Computed values

## Sr3Fe2AmO8 (P1)
r²SCAN+U results
formation energy: -2.6 eV per atom

## La4RhGa12 (Im-3m)
r2SCAN meta-GGA results
colour CIELAB (L*): 85
colour CIELAB (a*): -2
colour CIELAB (b*): 2
colour CIELAB (C*): 3